DFT results

Formula & Space group & Case & experimental value & Method & Remark & Result \\
\hline
ordered CuIn₀.₅Al₁.₅ & #42 & +2.25% shear strain between [001] and [010] & - & GGA-PBEsol & - & density of states within about 0.2 eV of the Fermi energy 0.346 states/eV per atom; strain energy Es 1.313 meV/atom; shear component of the stress tensor 1.145 GPa \\
Mo1 O5 V1 & - & atomically thin sheet, -1% uniaxial strain in its plane, at right angles to a shortest lattice vector & - & HSE03 & doubtful & net magnetic moment μ 0.14 Bohr magnetons per atom \\
Ge1 S4 Sb2 & #119 & - & - & HSEsol & - & calculated Eg 0.00 eV \\
Pt2GeSi & Pmn21 & -1% biaxial strain in the (010) plane & - & GGA-PBEsol & - & density of states within about 0.2 eV of the Fermi energy 0.244 states/eV per atom \\
Co3Pt2Ni3 & P-4m2 & - & - & SevenNet-l3i5 (machine-learned potential) & - & elastic stiffness coefficient c44 136.1 GPa; Poisson's ratio (Hill) 0.306; vL (polycrystal) 5.321 km s⁻¹; shear sound speed (polycrystalline) 2.814 km s⁻¹; Debye characteristic temperature from elastic data 407.9 K \\
B2 PdIn & - & +1% biaxial strain in the (001) plane & - & GGA-PBE & - & density of states within about 0.2 eV of the Fermi energy 0.390 states/eV per atom; strain energy Es 0.596 meV/atom; average of the two in-plane principal stresses (tension taken as positive) 0.872 GPa \\
ZrTaW2Si8 & C222 & -1% uniaxial strain along [100] & - & GGA-PBEsol & - & density of states within about 0.4 eV of the Fermi energy 0.354 states/eV per atom; strain energy Es 0.850 meV/atom; longitudinal stress in uniaxial tension (+) or compression (−) -1.647 GPa \\
Ge4 Hf1 Ta1 Zr2 & #47 & - & - & GGA-PBE & - & longest center-to-vertex distance in the Zr coordination polyhedron 2.743 Å \\
Mo1 Ru1 & #164 & - & - & GGA-PBEsol & - & density of states within about 0.2 eV of the Fermi energy 0.921 states/eV per atom; mean Fermi speed 4.334 10⁵ m/s \\
Mo1 N4 Nb3 & #221 & - & - & GGA-PBE & - & shear modulus (VRH average) 109.5 GPa; modulus of elasticity (Hill average) 294.4 GPa; elastic stiffness coefficient c11 636.4 GPa; elastic stiffness coefficient c12 152.8 GPa; elastic stiffness coefficient c44 60.31 GPa; Poisson's ratio (Hill) 0.344 \\
C4 Hf5 Mo1 & #164 & at 4 GPa & - & GGA-PBEsol & - & volume per atom 14.0 Å^3/atom \\
Se2 W1 & #194 & on the lattice of WS2 & Se2 W1 (P63/mmc): Young's modulus = 258.6 GPa (monolayer) & rev-vdW-DF2 & - & shear modulus (VRH average) 75.73 GPa; modulus of elasticity (Hill average) 186.5 GPa; elastic stiffness coefficient c11 284.9 GPa; elastic stiffness coefficient c12 65.24 GPa; elastic stiffness coefficient c13 51.20 GPa \\